Simulation summary

Formula & Space group & Case & Theory & Quadrupole coupling eQVzz/h of ³³S [MHz] & Net spin on the atom (in its Voronoi cell) [electrons] \\
\hline
α-quartz SiO2 & P3221 & S on O's site next to Sn on Si's site, charge +1, spin 1/2, about C1 symmetry, nucleus: S with 1 Si at 2.17 Å and 1 Sn at 2.45 Å, part of the defect and with the most spin & DD-PBE0 on HSE06 geometries & -34.3 & 0.884 \\